Computed values

monoclinic HfO2, B_i, charge -2, spin 1/2, about C1 symmetry, nucleus: O with 1 B at 1.48 Å and 3 Hf at 2.08 to 2.24 Å, 1.48 Å from the atom with the most spin / HSE06 (remark: this charge is never the stable one) / oxygen-17 hyperfine interaction tensor eigenvalue closest to zero 1.99 MHz / principal component of A(¹⁷O) with the second-largest magnitude 2.67 MHz / ¹⁷O A-tensor eigenvalue of largest magnitude -38.4 MHz / core-polarization contribution to the ¹⁷O isotropic hyperfine coupling constant 10.7 MHz
α-quartz SiO2, O_i, charge +1, spin 1/2, about C1 symmetry, nucleus: O with 2 Si at 1.58 to 1.64 Å, 3.34 Å from the atom with the most spin / HSE06 / oxygen-17 hyperfine interaction tensor eigenvalue closest to zero 1.76 MHz / principal component of A(¹⁷O) with the second-largest magnitude 1.84 MHz / ¹⁷O A-tensor eigenvalue of largest magnitude -7.29 MHz / core-polarization contribution to the ¹⁷O isotropic hyperfine coupling constant 2.28 MHz